Calculated properties

crystal, symmetry, functional, reflectance (450 nm) [%], reflectance (550 nm) [%], reflectance (633 nm) [%], reflectance (650 nm) [%]
strontium calcium palladium nitride (SrCa₂PdN), #123, DFT (r2SCAN), 38, 37, 36, 35